Calculated properties

| Formula | Space group | experimental value | Theory | Remark | Energy of formation [eV/atom] |
|---|---|---|---|---|---|
| orthorhombic Sc3Ru2Ni | Cmmm, orthorhombic | - | DFT-PBEsol | - | -0.6 |
| VB | Pnma | VB (Cmcm): formation enthalpy = -138.49 kJ/mol (298 K) | RPA@r2SCAN | - | -0.8 |
| hexagonal ScPtSn | P6_3mc, hexagonal | - | WC | doubtful: it includes the strain energy of another functional's geometry | -1.0 |
| Rb4SSe | P4/mmm | - | MS2 | - | -1.1 |
| trigonal Zn2Hg2SSe3 | P3m1, trigonal | - | DFT-r2SCAN | - | -0.5 |
| orthorhombic NiBiSe | Pmn2_1, orthorhombic | - | SevenNet-0 (machine-learned potential) | - | -0.2 |
| tetragonal Hf4PtPd | P4/mmm, tetragonal | - | RPA@r2SCAN | - | -0.6 |
| CsRbK2ZnAs2 | R3m | - | DFT (LDA) | - | -0.4 |
| CaFI | P4/nmm | - | PET-MAD-S 1.6 (machine-learned potential) | - | -3.2 |
| cubic Ta3VC4 | Pm-3m, cubic | - | PET-MAD-S 1.6 (machine-learned potential) | - | -0.7 |
| YScCu2O2S2 | P4mm | - | SevenNet-0+D3(BJ) (machine-learned potential) | - | -2.1 |
| Hf2Mo2SSe5Te2 | Pm | - | r2SCAN+SOC | doubtful: it includes the strain energy of another functional's geometry | -0.9 |
| tetragonal BaPdSi3 | I4mm, tetragonal | - | DFT (LDA) | - | -0.6 |
| SnGeN2 | I-42d | - | BEEF-vdW | - | 0.4 |
| orthorhombic PdGe2 | Pnnm, orthorhombic | - | DFT-r2SCAN | - | -0.2 |
| monoclinic Mg6S5Te | Cm, monoclinic | - | vdW-DF2 | doubtful: it includes the strain energy of another functional's geometry | -1.6 |
| Ti2Sn3S7Se3 | P3m1 | - | PET-OMAD-S+D3(BJ) (machine-learned potential) | - | -0.8 |
| rhombohedral silicon phosphide | R-3m, rhombohedral | SiP (Cmc21): formation enthalpy = -61.9 kJ/mol (298 K) | PET-MAD-S 1.6 (machine-learned potential) | doubtful: it includes the strain energy of another functional's geometry | -0.2 |
| Hf2Ti3NbN6 | P-3m1 | - | DFT-r2SCAN | - | -1.8 |
| tetragonal TiCoPtGa | I-4m2, tetragonal | - | DFT-PBEsol | - | -0.7 |
| rhombohedral BeCd2ZnTe4 | R3m, rhombohedral | - | PET-MAD-S 1.6 (machine-learned potential) | - | -0.5 |
| cubic OsGe | P2_13, cubic | - | rSCAN | doubtful: it includes the strain energy of another functional's geometry | 0.1 |
| rhombohedral BaHfBi2 | R-3m, rhombohedral | - | rev-vdW-DF2 | - | -0.5 |
| rhombohedral Pb3PtS7Te | R3m, rhombohedral | - | DFT-PBEsol | - | -0.2 |